Simulation summary

bare W(110), tetrakis(dimethylamido)hafnium adsorbed on a full inhibitor layer of butanal (bound by butanal → C4H7O* + ½ H2; 4.0 per nm²), 1.48 nm² cell | transition-state theory on r2SCAN+rVV10 (remark: not checked against measurements; with estimated vibrations) | log10 of the first-order rate constant for molecular desorption in s⁻¹ at 150 °C 11.9